First-principles data

## Y2SSe2(11-20) [#187], film thickness 4.4 Å
DFT (PBE) results
average nearest-neighbor distance: 2.676 Å
film thickness (nucleus to nucleus): 2.976 Å
shortest interatomic distance d_min: 2.543 Å

## high-pressure rhombohedral KO3Cl(11-20), film thickness 17.1 Å
r2SCAN meta-GGA results
average nearest-neighbor distance: 1.757 Å
film thickness (nucleus to nucleus): 16.11 Å
shortest interatomic distance d_min: 1.490 Å

## GaInLi3(11-20) [#160], film thickness 9.0 Å
DFT (PBEsol) results
average nearest-neighbor distance: 2.710 Å
film thickness (nucleus to nucleus): 7.551 Å
shortest interatomic distance d_min: 2.667 Å

## NiPd(11-20) [#187], film thickness 9.3 Å
DFT (PBEsol) results
average nearest-neighbor distance: 2.458 Å
film thickness (nucleus to nucleus): 8.064 Å
shortest interatomic distance d_min: 2.355 Å

## beta-iron tetraphosphide(001) [#15], film thickness 13.7 Å
DFT (PBEsol) results
remark: doubtful
average nearest-neighbor distance: 2.182 Å
film thickness (nucleus to nucleus): 11.91 Å
shortest interatomic distance d_min: 2.101 Å

## yttrium platinum antimonide (YPtSb) [#216], (110) face, film thickness 13.8 Å
r2SCAN meta-GGA results
average nearest-neighbor distance: 2.784 Å
film thickness (nucleus to nucleus): 11.90 Å
shortest interatomic distance d_min: 2.679 Å

## t-tellurium(0001), film thickness 4.0 Å
DFT-LDA results
average nearest-neighbor distance: 2.593 Å
film thickness (nucleus to nucleus): 1.576 Å
shortest interatomic distance d_min: 2.593 Å

## AgLiTe(110) [#216], film thickness 9.2 Å
DFT (PBEsol) results
average nearest-neighbor distance: 2.753 Å
film thickness (nucleus to nucleus): 7.345 Å
shortest interatomic distance d_min: 2.723 Å

## Sn2SSe [#38], nanosheet, 2-layer slab
rev-vdW-DF2 results
average nearest-neighbor distance: 2.658 Å
thickness between the outermost atoms: 8.653 Å
average spacing between adjacent layers: 5.804 Å

## chalcopyrite zinc tin antimonide(110), film thickness 6.7 Å
r2SCAN meta-GGA results
average nearest-neighbor distance: 2.684 Å
film thickness (nucleus to nucleus): 4.991 Å
shortest interatomic distance d_min: 2.625 Å

## CuPt-ordered GaInSb2(11-20) [#160], film thickness 6.8 Å
DFT (PBE) results
average nearest-neighbor distance: 2.731 Å
film thickness (nucleus to nucleus): 5.231 Å
shortest interatomic distance d_min: 2.670 Å

## Al2InN3, (11-20) slab, approximately 10 Å thick, indexed in the ordered unit cell, with Sc on the outermost In sites
DFT (PBE) results
average nearest-neighbor distance: 1.907 Å
thickness between the outermost atoms: 8.574 Å
dNN between a substituted site and the rest of the film: 1.991 Å

## ZnNiCaP2(100) [#119], film thickness 3.9 Å
DFT (PBEsol) results
average nearest-neighbor distance: 2.351 Å
film thickness (nucleus to nucleus): 5.063 Å
shortest interatomic distance d_min: 2.149 Å

## beta-NaFeO2-type magnesium silicon nitride(100), film thickness 8.0 Å
DFT (PBE) results
average nearest-neighbor distance: 1.778 Å
film thickness (nucleus to nucleus): 6.410 Å
shortest interatomic distance d_min: 1.658 Å

## CdI2-type anhydrous magnesium chloride, nanosheet, 1L
rVV10 results
average nearest-neighbor distance: 2.522 Å
thickness between the outermost atoms: 2.765 Å
a-axis lattice constant: 3.654 Å

## ZnNiAs2Te2(110) [#31], film thickness 8.2 Å
DFT (PBEsol) results
average nearest-neighbor distance: 2.448 Å
film thickness (nucleus to nucleus): 6.785 Å
shortest interatomic distance d_min: 2.333 Å

## ZrHfSe4(100) [#119], film thickness 10.5 Å
DFT (PBEsol) results
average nearest-neighbor distance: 2.543 Å
film thickness (nucleus to nucleus): 8.776 Å
shortest interatomic distance d_min: 2.473 Å

## MnP-type PdSi [Pnma], (001) surface, 12.2 Å film
DFT (PBEsol) results
average nearest-neighbor distance: 2.420 Å
film thickness (nucleus to nucleus): 10.98 Å
shortest interatomic distance d_min: 2.406 Å

## Co2ZnGe [Fm-3m], (110) surface, 8.0 Å film
DFT (PBEsol) results
average nearest-neighbor distance: 2.409 Å
film thickness (nucleus to nucleus): 6.586 Å
shortest interatomic distance d_min: 2.368 Å

## Mg5S3Se2(11-20) [#160], film thickness 8.2 Å
DFT (PBE) results
average nearest-neighbor distance: 2.433 Å
film thickness (nucleus to nucleus): 6.712 Å
shortest interatomic distance d_min: 2.373 Å

## GaIn2(010) [#69], film thickness 11.9 Å
DFT (PBEsol) results
average nearest-neighbor distance: 2.992 Å
film thickness (nucleus to nucleus): 9.558 Å
shortest interatomic distance d_min: 2.940 Å

## 1T-hafnium(IV) selenide, nanosheet, 2-layer slab
PBE+D3(BJ) results
average nearest-neighbor distance: 2.669 Å
thickness between the outermost atoms: 9.272 Å
average spacing between adjacent layers: 6.104 Å

## titanium monosilicide (TiSi) [#65], (010) face, film thickness 8.2 Å
DFT (PBEsol) results
average nearest-neighbor distance: 2.624 Å
film thickness (nucleus to nucleus): 6.150 Å
shortest interatomic distance d_min: 2.623 Å

## HgCdS2(100) [#29], film thickness 7.2 Å
r2SCAN meta-GGA results
average nearest-neighbor distance: 2.460 Å
film thickness (nucleus to nucleus): 5.463 Å
shortest interatomic distance d_min: 2.411 Å